- TeSe₅ (space group C2), (100) surface plane, 15.8 Å slab: PBEsol CBM depth below vacuum 5.15 eV
- Ga₂Al₂NP₃ (space group Cm), (010) surface plane, 5.5 Å slab: WC CBM depth below vacuum 4.75 eV
- Ba₂MgS₂I₂ (space group I4/mmm), (100) surface plane, 7.4 Å slab: HSE06 CBM depth below vacuum 2.15 eV
- magnesium telluride (MgTe), (010) surface slab, ~14 Å thick, outermost Te replaced by S: r2SCAN CBM depth below vacuum 3.16 eV
- NaLiSeO₄ (space group I4̄), (100) surface plane, 13.2 Å slab: r²SCAN+D3(BJ) CBM depth below vacuum 3.19 eV
- CuBiSeTe (space group R3̄m), 2D form, N = 2 layers: LDA CBM depth below vacuum 4.84 eV
- BaSI (space group C2/m), (010) surface plane, 9.5 Å slab: HSE06 CBM depth below vacuum 2.50 eV
- HfTiSi₂O₈ (space group Immm), (010) surface plane, 9.4 Å slab: HSE06 CBM depth below vacuum 6.05 eV